First-principles data

BaCa2ZnSe4 in Cmcm, No. 63, neutral point defect Vac_Zn, 32-atom cell, from the pure elements by PET-OMat-S (machine-learned potential) → formation energy 2.83 eV
CdRhF6 in R-3, neutral Rh vacancy, 32-atom cell, from the pure elements by DFT (PBEsol) → formation energy 9.36 eV
SrCuO6I in P312, No. 149, neutral point defect I_i, 27-atom cell, from the pure elements by DFT (PBEsol) (remark: doubtful: two programs disagree under PBEsol) → formation energy 1.73 eV
ordered Si3.5Ge1.5C2 in P1, No. 1, neutral point defect Vac_Si (site 5 of 7), 28-atom cell, from the pure elements by MS0 (remark: doubtful: it includes the strain energy of another functional's geometry) → formation energy 1.46 eV
Y6NiSb2 in P-62m, neutral Y interstitial, 27-atom cell, from the pure elements by DFT (PBEsol) → formation energy 1.90 eV
BaBe2N2 in I4/mcm, neutral Be interstitial, 30-atom cell, from the pure elements by HSE06 hybrid DFT (remark: doubtful: it includes the strain energy of another functional's geometry) → formation energy 2.86 eV
CuF3 in Im-3, No. 204, neutral point defect F_i, 32-atom cell, F-rich by HSE06 hybrid DFT (remark: doubtful: it includes the strain energy of another functional's geometry) → formation energy 2.42 eV
TiMoCN in P63mc, No. 186, neutral point defect Vac_N, 32-atom cell, from the pure elements by r2SCAN+D3(BJ)-ATM → formation energy 2.49 eV
La6SiP2S3 in C2/m, No. 12, neutral point defect Si_P, 36-atom cell, from the pure elements by PET-OMAD-S (machine-learned potential) → formation energy 1.92 eV
Ga3B5N4As4 in Cm, No. 8, neutral point defect Ga_As (site 4 of 4), 32-atom cell, from the pure elements by r2SCAN meta-GGA → formation energy -0.28 eV
InGa4P2As3 in I-4m2, No. 119, neutral point defect P_Ga (next to 4 As), 50-atom cell, from the pure elements by r2SCAN meta-GGA (remark: doubtful) → formation energy 2.85 eV
Mg3RhPd2Ga3 in P-62m, No. 189, neutral point defect Rh_Mg, 27-atom cell, from the pure elements by MS0 (remark: doubtful: it includes the strain energy of another functional's geometry) → formation energy 0.39 eV
CrFeRh14 in P4/mmm, No. 123, neutral point defect Vac_Rh (site 5 of 5), 32-atom cell, from the pure elements by DFT (PBEsol) → formation energy 2.27 eV
ordered Ga0.25Al0.75Sb in Pmm2, No. 25, neutral point defect Vac_Al (site 1 of 2), 32-atom cell, from the pure elements by PBEsol+D3(BJ) (remark: doubtful: it includes the strain energy of another functional's geometry) → formation energy 2.79 eV
NbWMoCo5 in Amm2, No. 38, neutral point defect Vac_Mo, 32-atom cell, from the pure elements by SevenNet-l3i5 (machine-learned potential) → formation energy 1.32 eV
Ba3Mg2In7 in C2/m, No. 12, neutral point defect Vac_In (6-fold site), 36-atom cell, from the pure elements by vdW-DF (remark: doubtful: it includes the strain energy of another functional's geometry) → formation energy 0.67 eV
Sc3P in Pnma, No. 62, neutral point defect Vac_Sc (14-fold site), 32-atom cell, Sc-rich by PET-MAD-S 1.6 (machine-learned potential) → formation energy 2.40 eV
RbTlClBr in P4/mmm, neutral Br interstitial, 32-atom cell, from the pure elements by r2SCAN meta-GGA → formation energy 0.32 eV
B2NP in R3m, neutral B-on-P antisite (site 2 of 2), 32-atom cell, from the pure elements by r2SCAN meta-GGA → formation energy 0.99 eV
BaSrZn2SiSn in P3m1, No. 156, neutral point defect Zn_i, 24-atom cell, from the pure elements by HSE06 hybrid DFT (remark: doubtful: it includes the strain energy of another functional's geometry) → formation energy 0.93 eV
CaNi4AsP2 in P4/mmm, No. 123, neutral point defect Vac_P, 32-atom cell, from the pure elements by HSE06 hybrid DFT (remark: doubtful: it includes the strain energy of another functional's geometry) → formation energy 1.95 eV
Mo4SSe3Te4 in P1, No. 1, neutral point defect Se_Mo (next to 2 S, 2 Se and 2 Te), 24-atom cell, from the pure elements by DFT-LDA (remark: doubtful: it includes the strain energy of another functional's geometry) → formation energy 3.86 eV
Ra2ScWO6 in Fm-3m, neutral Ra vacancy, 40-atom cell, from the pure elements by DFT (PBEsol) → formation energy 2.95 eV
In2BNP2 in P3m1, No. 156, neutral point defect N_P (4-fold site), 24-atom cell, from the pure elements by SevenNet-0 (machine-learned potential) → formation energy 0.07 eV